## NaAg2InCl6 in R3, -4.5% biaxial strain in the (0001) plane
DFT-r2SCAN results
min. optical phonon freq. at Γ (imag. as negative): 44.13 1/cm
average high-frequency dielectric constant: 3.442
zero-frequency electronic refractive index (directional average): 1.855